DFT results

YPtPdIn (F-43m)
functional: PBEsol+DMFT
maximum PM-phase persistent d-shell moment: 0.012 μ_B
largest instantaneous d-electron local moment: 0.697 μ_B
m*/m_band: 1.005

orthorhombic Hf3VCN3 (Amm2)
functional: PBEsol+DMFT
maximum PM-phase persistent d-shell moment: 1.123 μ_B
largest instantaneous d-electron local moment: 2.056 μ_B

CrAl2, slab cut parallel to the (001) plane, about 12 Å thick, with In for the outermost Al
functional: PBEsol+DMFT
maximum PM-phase persistent d-shell moment: 3.290 μ_B
largest instantaneous d-electron local moment: 3.560 μ_B

rhombohedral Mn2Bi3 (R-3c), (10-11) face, 8.5 Å film
functional: PBEsol+DMFT
maximum PM-phase persistent d-shell moment: 3.928 μ_B
largest instantaneous d-electron local moment: 3.998 μ_B

monoclinic CsTiTe2 (C2/c), (001) face, 8.8 Å film
functional: PBEsol+DMFT
maximum PM-phase persistent d-shell moment: 1.230 μ_B
largest instantaneous d-electron local moment: 1.799 μ_B

tetragonal Ti2VSi2 (P4/mbm)
functional: PBEsol+DMFT
maximum PM-phase persistent d-shell moment: 0.294 μ_B
largest instantaneous d-electron local moment: 1.935 μ_B
m*/m_band: 1.248

monoclinic V2MoSe6 (C2/m), 2D form, 1 layer
functional: PBEsol+DMFT
maximum PM-phase persistent d-shell moment: 0.185 μ_B
largest instantaneous d-electron local moment: 1.819 μ_B

monoclinic MnAu2Ag6 (C2/m), (100) face, 11.7 Å film
functional: PBEsol+DMFT
maximum PM-phase persistent d-shell moment: 3.896 μ_B
largest instantaneous d-electron local moment: 3.967 μ_B

rhombohedral Ir2RhCoAl4 (R-3m), Ga substitutional on Al (GaAl) (next to 6 Al, 3 Co, 4 Ir and 1 Rh), 1 in 16
functional: PBEsol+DMFT
maximum PM-phase persistent d-shell moment: 0.331 μ_B
largest instantaneous d-electron local moment: 1.374 μ_B

rhombohedral Ti3CrCN3 (R3m)
functional: PBEsol+DMFT
maximum PM-phase persistent d-shell moment: 1.957 μ_B
largest instantaneous d-electron local moment: 2.473 μ_B

tetragonal MnCu4ZnAl2 (P4/mmm)
functional: PBEsol+DMFT
maximum PM-phase persistent d-shell moment: 3.096 μ_B
largest instantaneous d-electron local moment: 3.324 μ_B

hexagonal VSi2, (11-20) face, 5.3 Å film
functional: PBEsol+DMFT
maximum PM-phase persistent d-shell moment: 0.692 μ_B
largest instantaneous d-electron local moment: 1.994 μ_B
m*/m_band: 1.347

monoclinic TlNi3O6 (C2/m), (010) face, 12.7 Å film
functional: PBEsol+DMFT
maximum PM-phase persistent d-shell moment: 0.886 μ_B
largest instantaneous d-electron local moment: 1.398 μ_B
m*/m_band: 2.658

tetragonal Cr5Rh (P4/mmm)
functional: PBEsol+DMFT
maximum PM-phase persistent d-shell moment: 0.611 μ_B
largest instantaneous d-electron local moment: 2.110 μ_B
m*/m_band: 1.450

FeIr3 (P4/mmm)
functional: PBEsol+DMFT
maximum PM-phase persistent d-shell moment: 0.867 μ_B
largest instantaneous d-electron local moment: 2.055 μ_B

rhombohedral PdNiF6 (R-3), (11-20) face, 4.9 Å film
functional: PBEsol+DMFT
maximum PM-phase persistent d-shell moment: 1.943 μ_B
largest instantaneous d-electron local moment: 1.960 μ_B

fct FePt, In substitutional on Pt (InPt), 1 in 16
functional: PBEsol+DMFT
maximum PM-phase persistent d-shell moment: 2.661 μ_B
largest instantaneous d-electron local moment: 2.863 μ_B

monoclinic FeCo3B4 (Pm), Ga substitutional on Co (GaCo) (site 1 of 3), 1 in 12
functional: PBEsol+DMFT
maximum PM-phase persistent d-shell moment: 0.508 μ_B
largest instantaneous d-electron local moment: 1.774 μ_B

hexagonal Pt5Ni (P-62m), (10-10) face, 12.2 Å film
functional: PBEsol+DMFT
maximum PM-phase persistent d-shell moment: 0.487 μ_B
largest instantaneous d-electron local moment: 1.064 μ_B
m*/m_band: 1.285

hexagonal Nb2W5C2N5 (P-6m2)
functional: PBEsol+DMFT
maximum PM-phase persistent d-shell moment: 0.013 μ_B
largest instantaneous d-electron local moment: 1.586 μ_B

Zr2NbSb (P4/mmm)
functional: PBEsol+DMFT
maximum PM-phase persistent d-shell moment: 0.122 μ_B
largest instantaneous d-electron local moment: 1.720 μ_B
m*/m_band: 1.063

gamma-VH2 (Fm-3m), neutral H monovacancy (v_H), 24-atom cell
functional: PBEsol+DMFT
maximum PM-phase persistent d-shell moment: 0.345 μ_B
largest instantaneous d-electron local moment: 1.938 μ_B

WCo2Pt (I-4m2), (100) surface, 3.7 Å film
functional: PBEsol+DMFT
maximum PM-phase persistent d-shell moment: 1.536 μ_B
largest instantaneous d-electron local moment: 1.860 μ_B
m*/m_band: 3.985

tetragonal FeGe2 (I4/mcm), Au substitutional on Fe (AuFe), 1 in 8
functional: PBEsol+DMFT
maximum PM-phase persistent d-shell moment: 1.461 μ_B
largest instantaneous d-electron local moment: 2.110 μ_B

Li2CoGeS4 (Pc), Cu substituting for Co, 1 in 4
functional: PBEsol+DMFT
maximum PM-phase persistent d-shell moment: 2.765 μ_B
largest instantaneous d-electron local moment: 2.817 μ_B

orthorhombic Li2FeBr4 (Cmmm)
functional: PBEsol+DMFT
maximum PM-phase persistent d-shell moment: 3.878 μ_B
largest instantaneous d-electron local moment: 3.894 μ_B

trigonal Pt2PdSn6 (P-3m1), (10-10) face, 3.9 Å film
functional: PBEsol+DMFT
maximum PM-phase persistent d-shell moment: 0.000 μ_B
largest instantaneous d-electron local moment: 0.693 μ_B
m*/m_band: 1.002

monoclinic NbCr2Se6 (C2/m), 2D form, 2 layers
functional: PBEsol+DMFT
maximum PM-phase persistent d-shell moment: 2.903 μ_B
largest instantaneous d-electron local moment: 3.201 μ_B

monoclinic TiVO4 (P2_1/m), (010) face, 3.7 Å film
functional: PBEsol+DMFT
maximum PM-phase persistent d-shell moment: 0.826 μ_B
largest instantaneous d-electron local moment: 1.584 μ_B

rhombohedral ScMoO2 (R-3m)
functional: PBEsol+DMFT
maximum PM-phase persistent d-shell moment: 0.496 μ_B
largest instantaneous d-electron local moment: 1.999 μ_B
m*/m_band: 1.450

Sc3PdO (Cmcm), neutral Sc vacancy (14-fold site), 30-atom cell
functional: PBEsol+DMFT
maximum PM-phase persistent d-shell moment: 0.012 μ_B
largest instantaneous d-electron local moment: 0.778 μ_B

PdNi2S4 (I41/amd)
functional: PBEsol+DMFT
maximum PM-phase persistent d-shell moment: 0.113 μ_B
largest instantaneous d-electron local moment: 1.121 μ_B